transition-state theory on r2SCAN+rVV10 run on a single Cu adatom at a B step (with a triangular microfacet), with Zn in every second site of its edge, of Cu(111) (remark: this method missed its lab check on barriers; the added element's arrangement is assumed; the prefactor is assumed, and may be tenfold off) finished: step-down rate per path via exchange with a step-edge atom at 25 °C = 1.2e+10 s⁻¹, step-down rate per path via exchange with a step-edge atom at 100 °C = 3.4e+10 s⁻¹